{"formula": "InC", "sg": "P63/mmc", "case": "(0001) surface, 7.5 Å film", "xc": "r²SCAN", "remark": "doubtful", "DOS within ~0.2 eV of EF [states/eV per atom]": 0.747}
{"formula": "ordered BiSbSe1.5Te1.5", "sg": "R3m", "case": "substitutional Br on the Te site (site 2 of 3), 1 out of 12", "xc": "PET-OMat-S+D3(BJ) (machine-learned potential)", "substitutional energy [eV]": -0.4}
{"formula": "LiC", "sg": "Immm", "case": "substitutional Ga on the C site, biaxial ε∥ = -1.5% on (100), doping level 1/16", "xc": "mBJ", "remark": "doubtful", "calculated widest band gap in the vicinity of the Fermi level [eV]": 0.675}
{"formula": "ordered W0.5Mo0.5Te2", "sg": "P-6m2", "case": "substitutional P on the Te site (next to 3 W), 1 out of 16", "xc": "r2SCAN+rVV10", "remark": "doubtful: the moment doesn't fit the electron count, so bands are partly filled on this k-mesh", "net spin magnetization integrated over the cell [Bohr magnetons]": 0.778, "maximum local spin moment [Bohr magnetons]": 0.149}
{"formula": "ordered WS1.5Se0.5", "sg": "P3m1", "case": "neutral interstitial O atom, 24 atoms per supercell, pure elements as reference", "xc": "GGA-PBE", "remark": "doubtful: it includes the strain energy of another functional's geometry", "E_form [eV]": 1.1}
{"formula": "ordered In0.5Ga0.5P0.5As0.5", "sg": "R3m", "case": "neutral As-on-In antisite defect, 28 atoms per supercell, pure elements as reference", "xc": "WC", "remark": "doubtful: it includes the strain energy of another functional's geometry", "E_form [eV]": 1.8}
{"formula": "body-centered cubic molybdenum (111)", "case": "3.6 Å thick", "xc": "r²SCAN", "remark": "doubtful: it includes the strain energy of another functional's geometry", "surface energy [J/m²]": 3.2, "observed": "Mo (Im-3m): mean surface energy = 1.96 J/m² (solid at melting point)"}
{"formula": "rock salt indium nitride (001)", "sg": "Fm-3m", "case": "9.3 Å thick", "xc": "GGA-PBEsol", "average nearest-neighbour interatomic distance [Å]": 2.305, "film thickness measured between the outermost atomic centers [Å]": 6.950, "shortest interatomic distance [Å]": 2.302}
{"formula": "TiNiSi2", "sg": "Pmmn", "xc": "GGA-PBEsol", "remark": "without LO-TO splitting", "top zone-centre optical mode [cm⁻¹]": 441}
{"formula": "Ti3CN2", "sg": "P-3m1", "xc": "LDA", "DOS within ~0.2 eV of EF [states/eV per atom]": 0.396}
{"formula": "NaAgSc2Te4", "sg": "P4/mmm", "xc": "r²SCAN", "E_f [eV atom⁻¹]": -1.0}
{"formula": "ordered Si0.5Ge0.5 (0001)", "sg": "P-6m2", "case": "12.9 Å slab, dangling bonds saturated with H", "xc": "HSE06@PBE", "calculated direct band gap [eV]": 1.434}
{"formula": "Ta2NbC3 (10-10)", "sg": "P-3m1", "case": "5.5 Å thick", "xc": "r²SCAN", "DOS within ~0.2 eV of EF [states/eV per atom]": 0.299}
{"formula": "TaAl", "sg": "R-3m", "xc": "GGA-PBE", "unit-cell parameter a [Å]": 2.920, "unit cell dimension c [Å]": 14.07, "ρ_calc [g/cm3]": 9.968, "average nearest-neighbour interatomic distance [Å]": 2.888, "shortest interatomic distance [Å]": 2.888}
{"formula": "CuPt-ordered In0.5Ga0.5P (11-20)", "case": "4.0 Å thick", "xc": "GGA-PBEsol", "average nearest-neighbour interatomic distance [Å]": 2.296, "film thickness measured between the outermost atomic centers [Å]": 2.901, "shortest interatomic distance [Å]": 2.196}
{"formula": "rock salt titanium nitride", "case": "neutral vacant Ti site, supercell of 32 atoms", "xc": "GGA-PBE", "remark": "doubtful: the result may have an error that comes from the set-up or the analysis", "DOS within ~0.4 eV of EF [states/eV per atom]": 0.426}
{"formula": "rubidium graphite (10-10)", "sg": "P6/mmm", "case": "12.9 Å thick", "xc": "PET-OMat-S (machine-learned potential)", "surface energy [J/m²]": 2.4}
{"formula": "gallium phosphide", "sg": "R-3m", "case": "neutral interstitial Ga, supercell of 28 atoms", "xc": "PBE+SOC", "calculated widest band gap in the vicinity of the Fermi level [eV]": 0.589, "calculated occupied-unoccupied gap [eV]": 0.000, "observed": "undoped GaP (zincblende, F-43m): band gap = 2.25 eV (300 K)"}
{"formula": "Sb2SeTe2", "sg": "P1", "case": "Cl substituting for Te (site 2 of 4), 1 in 12", "xc": "PBE+D3(BJ)", "unit-cell parameter a [Å]": 4.172, "unit-cell edge length b [Å]": 7.335, "unit cell dimension c [Å]": 10.06, "⟨d⟩ from the doped site to its 6 NNs [Å]": 3.119, "volume change per atom [%]": -0.221}
{"formula": "ordered CsIn0.5Al0.5Br2Cl (100)", "sg": "I4/mmm", "case": "7.9 Å thick", "xc": "HSE06@PBE", "remark": "doubtful: the cells may differ in a second way, such as a distortion that only some of them made, so their differences needn't come from the stated change", "E_vac − E_CBM [eV]": 2.1}
{"formula": "ordered In0.5Ga0.5As (11-20)", "sg": "P3m1", "case": "8.4 Å thick", "xc": "MACE-MPA-0 (machine-learned potential)", "surface energy [J/m²]": 0.4}
{"formula": "ordered Mg0.5Zn0.5O (11-20)", "sg": "R3m", "case": "6.5 Å thick", "xc": "WC", "VBM depth below vacuum [eV]": 5.7}
{"formula": "4H-PbI2", "sg": "P63mc", "case": "sheet, 1 layer", "xc": "PBEsol+D3(BJ)", "VBM depth below vacuum [eV]": 6.2}
{"formula": "HfTaNbC3", "sg": "P-3m1", "case": "substitutional Zr on the Hf site, 1 out of 6", "xc": "LDA", "remark": "doubtful: it includes the strain energy of another functional's geometry", "substitutional energy [eV]": 0.2}
{"formula": "CsCl-type LiHg", "sg": "Pm-3m", "case": "substitutional Ag on the Hg site, 1 out of 16", "xc": "LDA", "DOS within ~0.4 eV of EF [states/eV per atom]": 0.307}
{"formula": "ordered Ga0.6Al0.4P0.8As0.2", "sg": "Imm2", "xc": "GGA-PBE", "minimum optical phonon frequency ω_min at the Γ point (imaginary modes negative) [cm⁻¹]": 76.04, "mean electronic dielectric constant ε∞": 10.04, "long-wavelength refractive index n∞ averaged over polarisation directions": 3.168}
{"formula": "HfSSe", "sg": "P3m1", "case": "free-standing 2D crystal, 2-layer slab", "xc": "r²SCAN", "mh* (harmonic average over directions) [m_e]": 0.227}
{"formula": "beta-Ga2Se3", "sg": "Cc", "case": "(010) surface, 5.8 Å film", "xc": "LDA", "VBM depth below vacuum [eV]": 5.6}
{"formula": "GeSi3C3Sn", "sg": "Cm", "xc": "GGA-PBEsol", "E_f [eV atom⁻¹]": 0.3}
{"formula": "ordered InAs0.4Sb0.6 (11-20)", "sg": "R3m", "case": "9.0 Å thick", "xc": "HSE", "VBM depth below vacuum [eV]": 5.1}
{"formula": "MgInAlO4", "sg": "Imma", "case": "neutral In vacancy, 28-atom cell", "xc": "r²SCAN", "net spin magnetization integrated over the cell [Bohr magnetons]": 3, "maximum local spin moment [Bohr magnetons]": 0.445}
{"formula": "Zn4SeS3", "sg": "P-43m", "case": "neutral Se-on-S antisite, 32-atom cell", "xc": "r²SCAN", "average outward relaxation of the first-neighbor shell around the defect [Å]": 0.087, "greatest distance moved by any host atom [Å]": 0.087}